Simulation summary

pristine copper (111) substrate, surface Cu atom (bonded to 9 Cu, and to N of the adsorbate; 0.1 Å above the adsorbate-free surface's top heavy atom; one of 3 alike) beside adsorbed atomic N, coverage = 1.14/nm2 by r2SCAN ΔSCF on r2SCAN+rVV10 geometries -> Cu 2p3/2 core-electron binding energy (CEBE) from E$_F$ on a scale anchored to one measured line 932.76 eV, copper 2p3/2 core-electron binding energy shift (ΔCEBE) from the same level in the substrate -0.04 eV, initial-state Cu 2p3/2 chemical shift referenced to the substrate signal 0.38 eV, core-hole screening contribution to the Cu 2p3/2 BE shift relative to the substrate signal -0.42 eV